r2SCAN+rVV10 gives BiSbNb2O8 (Cm) (1 + 1 superlattice) an onset of strong absorption (10 per μm) of 3.605 eV, a reflectance at 589 nm of 20.46 %, a refractive index at 589 nm of 2.652, an extinction coefficient at 589 nm of 0.000, a refractive index at 193 nm of 2.088 and an extinction coefficient at 193 nm of 1.740. GGA-PBEsol predicts that monoclinic Mg<sub>2</sub>C<sub>3</sub> (No. 12) has an onset of strong absorption (10 per μm) of 2.678 eV, a reflectance at 589 nm of 30.40 %, a refractive index at 589 nm of 3.458, an extinction coefficient at 589 nm of 0.000, a refractive index at 193 nm of 1.621 and an extinction coefficient at 193 nm of 0.975. r²SCAN predicts that tetragonal TiGeO<sub>4</sub> (No. 113) (2 + 2 superlattice) has an onset of strong absorption (10 per μm) of 3.383 eV, a reflectance at 589 nm of 18.45 %, an extinction coefficient at 589 nm of 0.000 and a refractive index at 193 nm of 2.154. GGA-PBEsol predicts that rhombohedral K<sub>2</sub>TaNbO<sub>6</sub> (No. 160) (2 + 2 superlattice) has an onset of strong absorption (10 per μm) of 2.878 eV, a reflectance at 589 nm of 20.58 %, a refractive index at 589 nm of 2.661, an extinction coefficient at 589 nm of 0.000, a refractive index at 193 nm of 1.065 and an extinction coefficient at 193 nm of 0.740. Experiment gives KTa0.5Nb0.5O3 (alloy) a refractive index of 2.275 (film, at 488 nm). GGA-PBEsol gives Y2C3N6 (C2/m) an onset of strong absorption (10 per μm) of 3.658 eV, a reflectance at 589 nm of 17.51 %, a refractive index at 589 nm of 2.439, an extinction coefficient at 589 nm of 0.000, a refractive index at 193 nm of 1.828 and an extinction coefficient at 193 nm of 1.533.